Calculated properties

formula, space group, system, theory, result
monoclinic RhSbS4, C2/m, -, HSE06+SOC, intrinsic Seebeck coefficient at 900 K with DOS scattering 390 μV/K
RbCa(NH2)3, C2/c, -, r²SCAN, ν of the strongest IR band 237 cm-1; intensity of the strongest IR band 407 km/mol; sum of infrared (IR) band intensities 2493 km/mol; maximum polar-mode LO frequency ω_LO 3493 cm-1
rhombohedral bismuth indium selenide BiInSe3, R3m, conduction-band electrons, HSE06+SOC, "Seebeck coefficient (1e+18 cm⁻³ doping, 600 K) -421 μV/K; Seebeck coefficient (1e+19 cm⁻³ doping, 600 K) -233 μV/K; Seebeck coefficient (1e+20 cm⁻³ doping, 600 K) -104 μV/K"
tetragonal lanthanum gold oxide LaAuO, P4/nmm, p-type transport, HSE06+SOC, peak thermoelectric power factor per relaxation time at 300 K 12 ×10¹⁰ W/(m K² s); peak thermoelectric power factor per relaxation time at 600 K 41 ×10¹⁰ W/(m K² s); peak thermoelectric power factor per relaxation time at 900 K 77 ×10¹⁰ W/(m K² s)